First-principles data

According to DFT-PBE, orthorhombic CoNbCl6 (No. 43) has an average volume per atom of 27.7 Å³ per atom.